Calculated properties

crystal	space group	system	method	remark	result
amorphous SiC:H with a hydrogen content of 42 at.% (simulation cell Si40C44H60)	-	reaction Si-H + H2S → Si-SH + H2 of one molecule with one Si-H bond, lowest found in a search over such bonds	r2SCAN+rVV10	barely checked against measurements; the glass is a bond-switching model; probably about 0.2 eV too low, to judge by coupled cluster on molecules	TS energy (relative to the isolated molecule and bare glass) 1.46 eV
bare C54-TiSi2(001)	-	C atom (in C6MoO5; bonded to O and Mo; C-O 1.18 Å, C-Mo 2.02 Å) of reacted Mo(CO)6 (split into C6MoO5 (on Si and Ti) and O (on Si and Ti)), coverage 0.64 per nm²	RPBE ΔSCF on r2SCAN+rVV10 geometries	its lab check passed, but had no case like this; the thin slab distorts; the surface is metastable, as it has a lower form; other products may be lower	C 1s core-level binding energy relative to EF (calibrated against one experimental peak) 286.11 eV
SiH3SiHSiH3* → SiH3SiH* + SiH3* on the Sc/Si-terminated ScSi(010) surface (lattice parameters c < a < b)	-	-	RPBE//rev-vdW-DF2	-	activation barrier relative to the adsorbed reactant 0.47 eV
diamond cubic Si	Fd-3m	S on Si's site next to Se on Si's site, charge +1, spin 1/2, about C3v symmetry, nucleus: S with 3 Si at 2.29 Å, part of the defect, 2.29 Å from the atom with the most spin	PBEsol on HSE06 geometries	probably depends on the cell's size; sensitive to the k-mesh	³³S NQCC 27.8 MHz; spin density integrated over the atom's Voronoi cell 0.022 electrons
cubic BN (F-43m) with Sn on 3.12% of the B sites (2.7×10²¹ cm⁻³)	-	periodic array of neutral dopants, at the undoped r2SCAN lattice, no spin-orbit coupling	r²SCAN	not checked against measurements	EF relative to the CB edge 0.680 eV
the aqueous conversion of [Ce(H3SiO4)(OH)(H2O)6]²⁺ (square antiprismatic, singlet, ligand bound by 1 O, protonated at O ×3) to [Ce(H3SiO4)(OH)(H2O)5]²⁺ (capped trigonal prismatic, singlet, ligand bound by 1 O, protonated at O ×3)	-	balanced by liquid water; ligand, in any protonation state: silicate	ωB97M-V/SMD//B3LYP-D4 with no outer waters	not checked against measurements	standard ΔG at 25 °C 4.1 kJ mol⁻¹
amorphous indium gallium zinc oxide with an atomic ratio of In:Ga:Zn = 1:1:2	-	O atom (neighbours Zn at 1.98 Å (which has 4 O), Zn at 1.99 Å (4 O), In at 2.18 Å (6 O), In at 2.18 Å (6 O)), defect-free, quenched sample 8, 1 eV broadening, energy scale calibrated to ZnO's measured peak	r2SCAN with a full core hole	such values missed their lab check; a learned potential made the glass	X-ray absorption onset E_onset at the O K edge (0.25 Mb criterion) 532.00 eV; O K-edge XAS intensity-weighted average energy (IWAE, 528–548 eV) 538.59 eV; position of the 1st of 2 absorption peaks at the O K edge 533.5 eV; energy of the 2nd of 2 peaks in the O K-edge XANES 537.7 eV
the aqueous cleavage of the Si-O bond of Si(OSiH3)(CH3)2-OSiH3 (a cluster model of a low-k organosilicate) by H2F3⁻	-	3 further explicit waters, etchant at 1 mol/L, associative path	ωB97M-V/SMD//B3LYP-D4	this method missed its lab check	Gibbs free energy of the reactant complex relative to the separated reactants at 25 °C 33.6 kJ mol⁻¹; free energy of TS1 with respect to the isolated reactants at 25 °C (Si–F formation with 2 H transfers) 67.8 kJ mol⁻¹; ΔG(separated reactants → intermediate adduct) at 25 °C 62.4 kJ mol⁻¹; Gibbs free energy of TS2 (Si–O bond cleavage) relative to the separated reactants at 25 °C 65.1 kJ mol⁻¹; ΔG of the product complex vs. separated reactants (25 °C) 25.6 kJ mol⁻¹
tetragonal GeO2	-	substitutional Au impurity at the Ge site (Au(Ge)), in its lowest form at each charge	DD-r2SCAN	not checked against measurements	charge-state -1 relaxation volume, Fermi level pinned to the valence band edge 11.7 Å^3; relaxation volume (charge state -1, electron reservoir at the CBM) 3.4 Å^3
(0001) face of bare cobalt	-	ordered monolayer of the alcohol C18H38O (R-OH → RO* + ½ H2, R = octadecyl), 3.81 molecules per nm², 1 per cell	rev-vdW-DF2	not checked against measurements	reaction energy per molecule relative to the uncoated surface and gas-phase molecules (negative = favorable) -2.29 eV; reaction energy per unit area relative to the uncoated surface and gas-phase molecules (negative = favorable) -8.7 eV/nm²; bare-surface work function Φ0 5.22 eV
Mn at the Σ11 (332)[1-10] symmetric tilt grain boundary in bcc Mo	-	substituting on the most open Mo site, one solute atom per 0.93 nm²	r²SCAN	this method missed its lab check	solute segregation energy, referenced to a substitutional site in bulk Mo (negative values favour segregation) -0.05 eV
zircon (ZrSiO4)	-	Al–H defect pair (Al(Si)–H(i)), charge +1, spin 1/2, about C1 symmetry, nucleus: Zr with 8 O at 2.06 to 2.32 Å, 2.23 Å from the atom with the most spin	r2SCAN on HSE06 geometries	-	e²qQ/h (⁹¹Zr) -20.6 MHz; spin density integrated over the atom's Voronoi cell -0.012 electrons
C_O with added H near the a-HfO2/a-InGaZnO4 interface	-	0.9 Å into the amorphous InGaZnO4 from interface 1	HSE	one site in one model	spin-only total magnetic moment of the supercell, charge state +3 0.00 Bohr magnetons
wurtzite GaN	P63mc	Cd on Ga's site next to Zn on Ga's site, net spin 1 μB at charge -1 and 0 μB at charge -2, in a metastable form at charge -2	r²SCAN	the pair isn't bound at some charges; from an extrapolated curve; such barriers missed their lab check, and real ones can be far lower	Eb,p (classical, CC diagram, q = -2 before capture) 0.47 eV
molybdenum carbide (MoC)	P-6m2, hexagonal	Hf impurity, rich limits set by the pure elements or spontaneous vacancies, ignoring other compounds	r²SCAN	this method missed its lab check	equilibrium activation energy for diffusion by the Mo vacancy mechanism, relative to its most stable site (Mo-rich limit) 8.54 eV; activation energy for Mo-vacancy-mediated diffusion at equilibrium under C-rich conditions, referenced to the most stable site 8.11 eV
nickel silicide (NiSi2)	Fm-3m, cubic	H at a vacancy trap on the Ni sublattice, H next to 2 Si	PBEsol on rescaled r2SCAN geometries	not checked against measurements	Eb of interstitial H to the vacancy (no ZPE, Eb > 0 for attraction) 0.50 eV; energy released when the vacancy captures an interstitial H atom (positive if exothermic, with r²SCAN zero-point correction) 0.47 eV
YF3(010) slab with one more YF3 unit	-	reaction Y* + 3 F* + 3 Hacac(g) → Y(acac)3(g) + 3 HF(g) at the added Y atom (originally bonded to 6 F), 1.66 nm² cell	r2SCAN+rVV10	this method missed its lab check on which materials etch	energy of the overall reaction per atom removed 2.11 eV
isolated Ti atom adsorbed at the B-type ledge of Ru(0001) (triangular microfacet geometry)	-	-	transition-state theory on PBEsol	the same calculation in r2SCAN+rVV10 missed its lab check on barriers	hopping rate per path along the step edge, at its foot, at 25 °C 8.3e+08 s⁻¹; hopping rate per path along the step edge, at its foot, at 100 °C 4.1e+09 s⁻¹; hopping rate per path along the step edge, at its foot, at 250 °C 2.6e+10 s⁻¹; hopping rate per path along the step edge, at its foot, at 400 °C 7.1e+10 s⁻¹
monoclinic (P21/c) HfO2 with Sr on 6.25% of the cation sites and compensating vacancies on 3.12% of the O sites	-	clamped to the polar phase's (111) plane at +2% biaxial strain, in its own lowest orientation, one quasi-random Hf30Sr2O62 cell	r2SCAN+rVV10	not checked against measurements; the polar phase is strongly distorted	relative energy with respect to the ferroelectric Pca2_1 film 22.0 meV per formula unit
ferroelectric o-phase (Pca21) Hf0.5Zr0.5O2 (001) layer between two grounded O-terminated RuO2 (100) contacts	-	8 cation planes thick, ordered alloy, rutile RuO2 strained to fit the film, abrupt single-domain model, polarization counted from cubic fluorite, with 1/2 H added for each outermost cation at its top interface, at the top electrode	r2SCAN+rVV10	this method missed its lab check; an electrode reconstructed; sensitive to spin; includes any change in the interface's bonding	change in the interfacial barrier EC − EF on ferroelectric switching (P away from minus toward the electrode) 0.89 eV; effective interfacial screening length 0.106 angstrom
atomic I adsorbed on Si-terminated CoSi2(111) precovered with 3.4 (EtCp) per nm²	-	1.49 nm² cell	optB88-vdW//rev-vdW-DF2	the same calculation in rev-vdW-DF2 missed its lab check on clean surfaces; the layer has a lower arrangement that the search missed; the clean surface's cell may differ in width	adsorption energy difference from the bare surface (positive if weaker) 0.05 eV
gas-phase reaction NiCl2 + NH3 → NiCl(NH2) + HCl	-	-	CCSD(T)//PBE0-D3(BJ)	not checked against measurements; the saddle lies below the separated products; the program warned about an electronic state; a large T1 diagnostic; the barrier from the reactants' complex may be much higher	single-step enthalpy barrier at 298 K from separated reactants 67.2 kJ mol⁻¹
HfO2 (polar orthorhombic Pca2₁) doped with Sc on 6.25% of the cation sublattice and charge-balanced by vacancies on 1.56% of O sites	-	(111) film at 0% biaxial strain, one quasi-random Hf30Sc2O63 cell, uniform polarization reversal with the polar and spacer layers swapping roles	r2SCAN+rVV10	this method missed its lab check; real films switch at far lower fields	intrinsic coercive field from the maximum slope of the switching path, forward 16.0 MV/cm; Ec (intrinsic, max. path slope, backward) 14.9 MV/cm
amorphous Ga-Zn oxide (Ga:Zn = 1:2)	-	Ga atom (bonded to 4 O; 3.12 Å from the defect) at interstitial H (charge -1; as H on metal; nearest metals Ga at 1.5 Å, Ga at 2.6 Å, Zn at 2.9 Å, Zn at 3.0 Å and Ga at 3.1 Å)	r²SCAN	such values missed their lab check; a learned potential made the glass; usually not the lowest form at this charge; includes a lasting rearrangement of the glass; the sign means little, as η is near 1	⁷¹Ga C_Q 12.6 MHz; asymmetry parameter of the nuclear quadrupole interaction 0.92